DFT results

Q: What does r2SCAN-D4/SMD//B3LYP-D4 give for the aqueous reaction [BF3(OSiH3)]⁻ + H2O → [BF3(OH)]⁻ + SiH3(OH) (undissociated molecules at 1 mol/L in pure water, no explicit solvent) (remark: checked against only a few measurements)?
A: The Gibbs free energy change for the reaction at 25 °C is 3.6 kJ/mol.

Q: What does rev-vdW-DF2 give for the reaction MoCp2Cl2* → MoCpCl2* + (Cp)* on Mo(110) precovered with 14.3 Al per nm² (1.75 nm² cell) (remark: this method missed its lab check on clean surfaces' barriers; the clean surface's value is doubtful; the clean surface was searched harder than the layer; only an estimate, as no saddle converged; it binds differently on the clean surface)?
A: The coverage-induced shift of the transition-state energy from its clean-surface value, both relative to the gas phase is 2.69 eV.

Task: estimate the HSE06 at r2SCAN's lattice result for the (Mn_Ga + B_Ga) complex in wurtzite GaN (charge +1, C1 symmetry).
Answer: ⟨d(B–N)⟩ over 4 N neighbors of the defect B 1.656 angstrom

Q: What does rev-vdW-DF2 give for the reaction Ni(iPr-dad)2* → Ni(CH3CH(CH3)NCHCHNC(CH3)CH3)(iPr-dad)* + H* on Ni/Si-terminated NiSi(111) precovered with 0.6 iPr-dad per nm² (1.54 nm² cell, iPr-dad: 1,4-diisopropyl-1,4-diazabutadiene) (remark: this method missed its lab check on clean surfaces' barriers; any barrier to entering the layer is left out)?
A: The apparent activation energy relative to the gas-phase reactant is -0.18 eV.

Task: estimate the PBEsol on HSE06 geometries result for Li on Ga's site next to Si on Ga's site in β-Ga2O3 (C2/m) (charge +1, spin 1, on the Ga site with 4 O at a mean 1.84 Å and the Ga site with 4 O at a mean 1.84 Å, about C1 symmetry, nucleus: Ga with 6 O at 1.93 to 2.07 Å, 2.03 Å from the atom with the most spin) (remark: the isotropic part lacks core polarization).
Answer: A_iso(⁶⁹Ga) -35.7 MHz and b(⁶⁹Ga) (axial hf term, A∥ = a + 2b) -0.47 MHz

Q: What does DD-PBE0 give for Y substituting for Hf at the (-111) twin boundary in monoclinic HfO2 (charge -1, one solute atom per 1.32 nm²) (remark: not checked against measurements; no finite-size charge correction; the two grains differ in potential)?
A: The E_seg,min (from a substitutional site in bulk HfO2, negative if bound) is -0.68 eV.

Q: What does r2SCAN-D4//ωB97X-D3(BJ) give for the gas-phase ligand exchange GeH4 + SiH2I2 → GeH3I + SiH3I (remark: not checked against measurements)?
A: The heat of reaction ΔH at 298 K is 2.7 kJ/mol.

Q: What does B2GP-PLYP-D3(BJ)//ωB97X-D3(BJ) give for the gas-phase electron-impact dissociative ionization Co(CF3)(CO)3 + e⁻ → CF3⁺ + Co(CO)3 + 2e⁻ (remark: not checked against measurements; the double hybrid and the other functionals disagree; a ground state's spin is unsure; spin-contaminated)?
A: The thermochemical reaction threshold ΔE(0 K) is 12.00 eV.

Task: estimate the r2SCAN on r2SCAN+rVV10 geometries result for an F atom (in C4F5; bonded to C, and to Si of the surface) of reacted octafluorocyclobutane (split into C4F5 (on N and Si) and 3 × F (on Si)) on clean (0001) surface of β-Si3N4 (coverage 0.67 per nm²) (remark: the surface is metastable, as it has a lower form; other products may be lower).
Answer: Bader charge on F in the ground state -0.71 e, Bader charge on F in the core-hole state, including the charge of the hole -0.03 e and number of electrons gained by the adsorbate on core-hole formation from Bader analysis, which overestimates the charge transfer 0.19

Q: What does PBEsol on r2SCAN geometries give for the Sn_Ir defect in IrO2 (P42/mnm) (remark: not checked against measurements)?
A: The Sn impurity formation energy, referenced to bulk Sn and bulk Ir is -1.90 eV.

Task: estimate the r2SCAN ΔSCF on r2SCAN+rVV10 geometries result for an I atom (bonded to Hf; accepting an H bond from N; one of 4 alike) of intact adsorbed HfI4 on (111)-oriented TiN with one NH on every N site of the next growth layer (coverage 1.08 per nm²) (remark: not checked against measurements; an idealized termination).
Answer: I 3d5/2 binding energy shift relative to I bonded to Hf in gas-phase HfI4 (work function of the adsorbate-free surface added) -5.27 eV, I 3d5/2 BE shift, initial-state part (adsorbate-free surface WF added, reference: I bonded to Hf in gas-phase HfI4) -3.59 eV and I 3d5/2 BE shift due to final-state effects, referenced to I bound to Hf in HfI4 vapor (WF of the adsorbate-free surface added to the BE) -1.68 eV

Task: estimate the r2SCAN result for migration of Ni along a Σ3 [1-10](112) symmetric tilt grain boundary in fcc-Al (remark: this method missed its lab check).
Answer: activation energy for migration of the Ni–vacancy pair on Al sites along [1-10] 1.09 eV, activation energy for migration of the Ni–vacancy pair on Al sites along [11-1] 1.34 eV and diffusion barrier of the Ni interstitial or interstitialcy along [1-10] 0.94 eV

Q: What does r2SCAN give for N_Si at the Si core of the basal-plane 30° Shockley partial dislocation in SiC (P63mc) (4H polytype, Burgers vector 1/3⟨1-100⟩, line along ⟨11-20⟩, glide plane (0001), core structure: glide set, with its core atoms paired along the line, one defect per 12.3 Å of line) (remark: this method missed its lab check in Si)?
A: The segregation energy from the bulk (charge state +1) to the dislocation core (charge state 0), Fermi level at mid-gap, sign chosen so that positive means attraction is 3.26 eV, the binding energy to the dislocation in charge state +1 (positive = attractive) is 2.92 eV, the binding energy to the dislocation in charge state 0 (positive = attractive) is 3.29 eV and the binding energy to the dislocation in charge state -1 (positive = attractive) is 3.45 eV.

Q: What does r2SCAN give for the (V_Zn + Al_Zn) complex in InGaZnO4 (P2/m) (with its cations ordered, net spin 1 μB at charge 0 and 0 μB at charge -1) (remark: one charge is never the lowest (negative U); this method missed its lab check)?
A: The acceptor ionization energy (0/−1) is 0.12 eV and the charge-state transition level (0/−1) under the CBM is 1.67 eV.

Q: What does LAK on r2SCAN geometries give for an O atom (neighbours Ga at 1.87 Å (which has 3 O), In at 2.14 Å (5 O), In at 2.28 Å (6 O), In at 2.49 Å (5 O); 2.58 Å from the defect) at an O vacancy with one H 3.4 Å away (charge 0; as H on metal; the missing O was bonded to 2 In and 2 Ga; the metals nearest to the vacant site are Ga at 1.9 Å, In at 2.0 Å, Zn at 2.2 Å, Ga at 2.9 Å and Zn at 3.7 Å) in amorphous In-Ga-Zn oxide (In:Ga:Zn = 3:2:1) (remark: not checked against measurements; a learned potential made the glass; this form is never the stable one in HSE06)?
A: The ¹⁷O isotropic hfcc is -76.0 MHz, the ¹⁷O hyperfine principal value (smallest in magnitude) is -53.0 MHz, the ¹⁷O HFC tensor principal value of intermediate magnitude is -53.0 MHz and the ¹⁷O hyperfine coupling Azz (largest-magnitude principal value) is -122 MHz.

Task: estimate the r2SCAN+rVV10//rev-vdW-DF2 result for the reaction CH3NH* → CH3* + NH* on Al-terminated Ni2Al3(10-11) (remark: not checked against measurements).
Answer: ΔE of reaction with adsorbates at infinite separation -0.85 eV

Q: What does HISS give for N substituting for O, with H added, near the a-HfO2/a-In3GaZn2O8 interface (0.5 Å into the amorphous In3GaZn2O8 from interface 1) (remark: one site in one model; a metastable level in HSE06; the glass itself may hold the carrier; the passivant doesn't stay bonded at the defect; a nearby site is lower; a lower state of another sort isn't counted; includes a wider rearrangement of the stack; the same calculation in HSE06 missed its lab check)?
A: The +4/+3 trap level above the valence band edge of amorphous In3GaZn2O8 is 2.38 eV.

Task: estimate the r2SCAN molecular dynamics result for one impact of a neutral 50 eV Ar atom on (2×1)-reconstructed silicon (100) surface with one chlorine atom bonded to each dimer atom (incident at 30° from the normal, on a line that passes 1.19 Å from Cl 1.9 Å above the top and 1.03 Å from Si 1.2 Å below the top, slab at 0 K, depths below the host's highest atom, negative above it) (remark: one trajectory, not a mean).
Answer: kinetic energy of the projectile at t = 0.8 fs 50.01 eV, kinetic energy of the projectile at t = 5 fs 49.96 eV, kinetic energy of the projectile at t = 9.2 fs 49.24 eV, kinetic energy of the projectile at t = 13.5 fs 45.38 eV, kinetic energy of the projectile at t = 18 fs 36.22 eV and kinetic energy of the projectile at t = 19 fs 34.52 eV

Q: What does HSE06 on r2SCAN+rVV10 geometries give for orthorhombic antipolar HfO2 (space group No. 61, Pbca) containing uncompensated oxygen vacancies on 3.12% of the O sublattice (clamped to the polar phase's (111) plane at +2% biaxial strain, in its own lowest orientation, Hf32O62 cell) (remark: not checked against measurements)?
A: The energy above the polar Pca2_1 film is -4.9 meV per formula unit.

Q: What does HSE06 give for the (Zr_Al + Hf_Al) complex in corundum (Al2O3) (charge +1, spin 1/2, about C3 symmetry, nucleus: O with 2 Al at 1.86 to 1.87 Å, 1 Hf at 2.13 Å and 1 Zr at 2.18 Å, 2.18 Å from the atom with the most spin, mean of 3 alike)?
A: The isotropic hyperfine parameter a for ¹⁷O is -8.42 MHz, the axial component of the ¹⁷O hyperfine tensor, (A∥ − A_iso)/2 is -5.17 MHz, the ¹⁷O quadrupole coupling constant is -2.89 MHz, the quadrupolar asymmetry parameter ηQ is 0.66, the local spin population from Voronoi analysis is 0.052 electrons and the spin-up minus spin-down s occupation in the atom's PAW sphere is 0.001 electrons.

Task: estimate the PBEsol on r2SCAN geometries result for vacancy-assisted platinum migration in VN (P-6m2) (on V's site, paired with a vacancy of V) (remark: not checked against measurements; a structure wasn't relaxed in its final electronic state; activation energies built on it missed their lab check).
Answer: in-plane migration barrier, (001) plane 3.31 eV, upper bound on the barrier to 3D long-range migration, Em 3.31 eV and energy of the highest solute–vacancy exchange transition state above the lowest-energy solute–vacancy pair 3.11 eV

Q: What does r2SCAN-D4//ωB97X-D3(BJ) give for the gas-phase ion-pair formation e⁻ + Cr(CO)5(CNMe) → Cr(CO)5⁺ + CNMe⁻ (as loosely held pieces) + e⁻ (CNMe: methyl isocyanide) (remark: not checked against measurements; the double hybrid and the other functionals disagree; a ground state's spin is unsure)?
A: The thermochemical reaction threshold ΔE(0 K) is 10.54 eV.

Task: estimate the r2SCAN result for t-HfO2 (P42/nmc) with 3.12% N on the anion sites and 1.56% compensating O vacancies (per O site) (clamped to the polar phase's (001) plane at 0% biaxial strain, in its own lowest orientation, Hf32O61N2 cell) (remark: the same calculation in r2SCAN+rVV10 missed its lab check; the tetragonal cell is distorted, and is tetragonal only on average).
Answer: average low-frequency dielectric constant at constant strain 29.2, out-of-plane static permittivity at fixed strain, fourfold axis in plane 30.2, lowest principal static κ at fixed strain 20.0, intermediate principal static dielectric constant at constant strain 30.2 and maximum principal value of the clamped static dielectric tensor (constant strain) 37.2

Task: estimate the TASK result for O vacancy with added N near the amorphous SiO2/amorphous InGaZnO4 interface (2.2 Å into the amorphous InGaZnO4 from interface 2) (remark: one site in one model; a metastable level in HSE06; the glass itself may hold the carrier; the defect moves or rebonds away from this site; includes a wider rearrangement of the stack; an unsure charge correction; the same calculation in HSE06 missed its lab check).
Answer: +3/+2 trap level above the valence band edge of amorphous InGaZnO4 1.78 eV

Q: What does ωB97X-D3(BJ) give for the vapor-phase oxidative addition (OA) step RhCl3 + Cl2 → RhCl5 (remark: the path may end in a higher isomer of the product)?
A: The Rh Hirshfeld charge (product) is 0.47 e.

Q: What does HSE06 ΔSCF on r2SCAN geometries give for a Zn atom (neighbours O at 1.88, 1.92, 1.99 and 2.04 Å; nearest metal Zn at 2.94 Å; 2.89 Å from the defect) at an O vacancy (charge +2; the missing O was bonded to 1 Ga and 3 Zn; nearest metals Zn at 2.5 Å, Zn at 2.7 Å, Zn at 2.8 Å, Zn at 2.9 Å and Ga at 3.0 Å) in a-Ga-Zn-O (cation ratio Ga:Zn = 1:2) (remark: not checked against measurements; a learned potential made the glass; includes a lasting rearrangement of the glass; without the cell's charged background, about 0.2 eV higher per unit of positive charge)?
A: The Zn 2p XPS binding energy shift vs. the mean over Zn atoms in the defect-free film is -1.05 eV.

Task: estimate the RPBE//rev-vdW-DF2 result for the surface reaction CH3C(CH3)OH_ads → CH3C(CH2)OH_ads + H_ads on single-crystal W(110) (remark: not checked against measurements).
Answer: ΔE of reaction with adsorbates at infinite separation -0.82 eV

Q: What does r2SCAN give for the Os_Mg defect in B1 MgO (charge 0) (remark: such values missed their lab check, which had only other elements; the frozen core may make Mg's shifts 10 to 20% too large)?
A: The mean initial-state Mg 2p binding energy shift of 9 atoms at 3.0 Å from the defect centre, relative to the pristine crystal is 0.06 eV.

Task: estimate the DD-PBE0 on HSE06 geometries result for the (H_i + Hf_Al) complex in 2H-AlN (charge +1, spin 1/2, about Cs symmetry, nucleus: Al with 4 N at 1.88 to 1.90 Å, 4.06 Å from the atom with the most spin) (remark: this charge is never the stable one; the isotropic part lacks core polarization).
Answer: ²⁷Al Fermi contact coupling A_iso 20.3 MHz and ²⁷Al dipolar hyperfine coupling b (A∥ = a_iso + 2b) 2.26 MHz

Task: estimate the r2SCAN+rVV10 result for tetragonal P42/nmc HfO2 with Sr and Ta substituting 6.25% and 12.5% of the cations, respectively (stress-free, one quasi-random Hf26Ta4Sr2O64 cell) (remark: this method missed its lab check; the tetragonal cell is distorted, and is tetragonal only on average).
Answer: average low-frequency dielectric constant at constant strain 27.3, lowest principal static κ at fixed strain 24.5, intermediate principal static dielectric constant at constant strain 27.2 and maximum principal value of the clamped static dielectric tensor (constant strain) 30.2

Q: What does DD-r2SCAN give for the (N_O + C_N) complex in sinoite (Si2N2O) (in its lowest form at each charge) (remark: not checked against measurements)?
A: The Ω_rel at q = 0 is -0.1 Å^3, the rate of change of formation energy with (001) in-plane biaxial tensile strain at charge 0 is 92 meV/% and the strain derivative of the defect formation energy under uniaxial tension along [100], charge state 0 is 113 meV/%.

Q: What does HSE06 on r2SCAN geometries give for an O atom (bonded to 2 In, 1 Ga and 1 Zn; 3.43 Å from the defect) at interstitial H (charge +1; as a hydroxyl; nearest metals Ga at 2.5 Å, Ga at 2.5 Å, Zn at 2.6 Å, In at 2.7 Å and In at 2.7 Å) in amorphous In-Ga-Zn-O (In:Ga:Zn = 2:1:2) (remark: such values missed their lab check; a learned potential made the glass; includes a lasting rearrangement of the glass)?
A: The NQCC C_Q for ¹⁷O is -2.08 MHz.